r²SCAN run on W2Mo8Cr (C2/m, monoclinic) finished: elastic constant (C44) = 108 GPa, elastic constant (C55) = 117 GPa, elastic constant (C66) = 109 GPa, elastic constant (C15) = -20.6 GPa, elastic constant (C25) = 1.0 GPa, elastic constant (C35) = 18.9 GPa
r2SCAN shifted to the HSE06 gap run on ZnSnSi2O6 (C2/c, monoclinic) finished: onset of direct absorption at 1 per μm = 4.36 eV, theoretical onset above band gap = 0.10 eV, onset of direct absorption at 10 per μm = 4.44 eV, direct absorption at 589 nm = 0.00 per μm, efficiency of an ideal solar cell 0.5 μm thick by direct absorption = 0.0 %
r²SCAN run on YCm5N6 (C2/m) finished: plasma frequency = 1.74 eV, rms Fermi velocity = 4.73 ×10⁵ m/s, resistivity times mean free path = 81.6 ×10⁻¹⁶ Ω m², lowest plasma frequency = 1.73 eV, highest plasma frequency = 1.75 eV, resistivity times mean free path along best axis = 80.7 ×10⁻¹⁶ Ω m²
r²SCAN run on Sc4NSe3 (Cmmm, orthorhombic) finished: elastic constant (C44) = 62.7 GPa, elastic constant (C55) = 90.7 GPa, elastic constant (C66) = 58.2 GPa
r²SCAN run on Hf2NbB2 (P4/mbm, tetragonal) finished: colour CIELAB (L*) = 74, colour CIELAB (a*) = 3, colour CIELAB (b*) = 5, colour CIELAB (C*) = 6
r2SCAN shifted to the HSE06 gap run on BaZr(AsO4)2 (C2/m, monoclinic) finished: onset of direct absorption at 1 per μm = 6.31 eV, theoretical onset above band gap = 0.58 eV, onset of direct absorption at 10 per μm = 6.79 eV, direct absorption at 589 nm = 0.00 per μm, efficiency of an ideal solar cell 0.5 μm thick by direct absorption = 0.0 %
r2SCAN+U run on galaxite (MnAl2O4) finished: electron density of states mass = 0.39 m_e, effective density of conduction states at 300 K = 6e+18 per cm³, distance to the next conduction band of its spin = 1.49 eV, hole mass = 4.1 m_e, hole density of states mass = 14 m_e, effective density of valence states at 300 K = 1.3e+21 per cm³
r²SCAN run on Ba2HoCu4O8 (Cmmm, orthorhombic) finished: electrons per atom (filled shells, O 2p) = 5.1, band centre from the Fermi level (filled shells, O 2p) = -3.20 eV
HSE run on Sr2HIO6 (P1, triclinic) finished: theoretical band gap = 4.41 eV
r2SCAN+U shifted to the HSE06 gap run on GdMoO4 (I41/amd, tetragonal) finished: refractive index at 589 nm (across c) = 2.12, refractive index at 589 nm (along c) = 2.30
r²SCAN run on La3Mg4Ge4 (Immm, orthorhombic) finished: interband ε2 (3 eV) = 20, interband ε2 (5 eV) = 7.6
r2SCAN+rVV10 run on C8H6Br4 (P-1, triclinic) finished: elastic constant (C24) = -0.1 GPa, elastic constant (C25) = -0.1 GPa, elastic constant (C26) = -2.0 GPa, elastic constant (C34) = 0.0 GPa, elastic constant (C35) = -4.3 GPa, elastic constant (C36) = -3.9 GPa
r2SCAN shifted to the HSE06 gap run on Sr2Mg2GeSi (P-6m2, hexagonal) finished: refractive index at 589 nm (across c) = 4.08, refractive index at 589 nm (along c) = 2.28
r2SCAN+U shifted to the HSE06 gap run on inverse trirutile Mn2TeO6 (P42/mnm, tetragonal) finished: theoretical onset above band gap = 0.00 eV, onset of direct absorption at 10 per μm = 2.52 eV, direct absorption at 589 nm = 0.00 per μm, efficiency of an ideal solar cell 0.5 μm thick by direct absorption = 12.2 %
r2SCAN+rVV10 run on Ag6BrCl5 (P3m1, trigonal) finished: theoretical least direct gap = 1.41 eV
r²SCAN run on ScMgPd (P-62m) (remark: metallic, and in good metals electrons carry most of the heat) finished: bulk over shear modulus = 5.19, longitudinal sound speed = 4.62 km/s, transverse sound speed = 1.81 km/s, mean sound speed = 2.05 km/s, Debye temperature = 228 K, minimum lattice thermal conductivity = 0.64 W/(m K)